SrLaFeSnO₆ (Pc), neutral vacant Fe site, periodic cell with 40 atoms
functional: r2SCAN meta-GGA
remark: not the ground state
largest spin moment on one atom: 3.331 μB

Ba₃SrNb₂O₉ (P-3m1), C-on-O substitution (6-fold site), sublattice concentration 1/18
functional: r2SCAN meta-GGA
remark: doubtful
largest spin moment on one atom: 1.233 μB

Rb₂LiCrI₆(10-10) slab (P-3m1), thickness t = 13.6 Å
functional: HSE06 hybrid DFT
largest spin moment on one atom: 3.285 μB

NaCl-type neptunium monotelluride(1 1 0) slab, thickness t = 10.8 Å
functional: r2SCAN+SOC
largest spin moment on one atom: 4.179 μB
largest orbital moment on one atom, in size: 1.582 μB

Cr₂Ti₂NbN₅ (I4mm), neutral vacant Ti site (site 1 of 2), periodic cell with 50 atoms
functional: HSE06 hybrid DFT
remark: not the ground state
largest spin moment on one atom: 2.578 μB

post-perovskite magnesium metasilicate, Ti-on-Mg substitution, sublattice concentration 1/10
functional: r2SCAN meta-GGA
remark: doubtful: two programs disagree under PBEsol
largest spin moment on one atom: 1.411 μB

NaNiAsO₄ (R-3)
functional: DFT-LDA
largest spin moment on one atom: 1.537 μB

Fr₂MoOCl₅(1 0 0) slab (I4mm), thickness t = 14.5 Å
functional: HSEsol
largest spin moment on one atom: 0.479 μB

CoHfF₆ (R-3)
functional: N12
largest spin moment on one atom: 2.675 μB

Ni₄ZnO₅(1 0 0) slab (C2/m), thickness t = 4.3 Å
functional: HSE06 hybrid DFT
remark: not the ground state
largest spin moment on one atom: 1.535 μB

Mo2W2ReS9Te (Cm)
functional: HSEsol
largest spin moment on one atom: 0.702 μB

NpBr3 (P63/m)
functional: DFT (PBEsol)
largest spin moment on one atom: 3.779 μB

Li₂MgSi (F-43m), neutral vacant Li site (next to 4 Li and 4 Mg), periodic cell with 64 atoms
functional: r2SCAN meta-GGA
largest spin moment on one atom: 0.050 μB

K₂PuCl₆(1 1 0) slab (C2/m), thickness t = 17.6 Å
functional: DFT (PBEsol)
largest spin moment on one atom: 3.954 μB

Sr₃Fe₂SnO₉ (P-3m1)
functional: PBEsol+SOC
largest spin moment on one atom: 3.034 μB
largest orbital moment on one atom, in size: 0.015 μB

PrAlH6 (R-3m)
functional: mTASK
largest spin moment on one atom: 1.845 μB